Formula	Space group	System	Functional	Calculated width of the largest electronic gap close to E_F [eV]	Calculated electronic gap between occupied and empty levels [eV]	M_tot per cell [μ_B]	Largest single-site spin moment (m_max) [μ_B]
Ba6S5Te	C2/m, monoclinic	point defect H_i×, 36-atom simulation cell	HSEsol	1.256	1.256	1	0.275